DFT results

Crystal; Case; Functional; Remark; Result
InGaZnO₄ (amorphous); "O atom (bonded to 2 In, 1 Ga and 1 Zn; 3.16 Å from the defect) (the higher in coupling of 2 such) at an O vacancy holding one H (charge -1; as H on metal; the missing O was bonded to 1 Ga and 3 Zn; nearest metals Zn at 1.8 Å, Zn at 1.9 Å, Zn at 2.0 Å, Ga at 3.0 Å and In at 3.3 Å)"; r²SCAN; "such values missed their lab check; a learned potential made the glass; it may ionize in a larger cell; metals trap two of the electrons, and in HSE06 such forms are almost never as stable as charge +1"; "electric quadrupole coupling constant C_Q of the O-17 nucleus 2.66 MHz; quadrupolar asymmetry parameter η_Q 0.45"
(101)-oriented alpha-cristobalite SiO₂ with 4.9 Q3 Si-OH surface sites per nm²; "band of the O-H stretch of weakly hydrogen-bonded OH bonded to Si (the lower in wavenumber of 2 such; one mode per cell) at the reacting site after the step Hf-O-H* + ZrCl4 → Hf-O-ZrCl3* + HCl (earlier: HfCl4 binds at O-H and loses Cl as HCl, then H2O replaces the grafted group's Cl with OH, releasing HCl (three times)), 1.6 nm² surface cell"; PBEsol; the product may have lower forms; average bond length for the stretching mode 0.988 Å